Calculated properties

| Compound | Space group | Case | Theory | Remark | Result |
|---|---|---|---|---|---|
| Pb2CPNIBr | Pm | - | MACE-MPA-0 (machine-learned potential) | - | lowest zone-center optical phonon frequency (negative if imaginary) 17.59 cm⁻¹ |
| Bi4Ag2Ba3 | C2/m | - | GGA-PBEsol | without LO-TO splitting | ω_max(Γ) 144 cm⁻¹ |
| ordered Ga0.6Al0.4As | I-4m2 | -2% biaxial strain parallel to (001) | r²SCAN | - | E_strain 7.423 meV/atom; avg. in-plane stress (+ = tension) -2.625 GPa |
| Cd2Zn2S3Se | P3m1 | - | GGA-PBEsol | - | K0 65 GPa |
| RhFe4Ti5 | P4/mmm | - | r²SCAN | doubtful | magnetization M 0.16 μB per atom |
| Co4NiTa | F-43m | - | MACE-MPA-0 (machine-learned potential) | - | mean atomic volume 12.1 Å^3/atom |
| NiAs-type ScTe | - | ε_[11-20] = -2.4%, uniaxial | MS2 | doubtful | E_strain 3.303 meV/atom |
| La4SeS4 | C2/m | - | PET-MAD-S 1.6 (machine-learned potential) | - | mean atomic volume 29.9 Å^3/atom |
| Sc3As2Se | P6_3/mmc | ε_[0001] = +1.5%, uniaxial | r²SCAN | - | mean atomic volume 20.8 Å^3/atom |
| Pb7STe6 | R-3m | at 2 gigapascals | GGA-PBEsol | - | mean atomic volume 31.0 Å^3/atom |
| Cd5Ir2Ba | Immm | - | r²SCAN | - | D(E) averaged from about 0.2 eV below to about 0.2 eV above EF 0.432 states/eV per atom |
| Ni5PdFe3Mn | Pmm2 | - | r²SCAN | doubtful: it relaxed to a cell whose proportions differ from the given one's by over 8% | E_f -0.10 eV atom⁻¹ |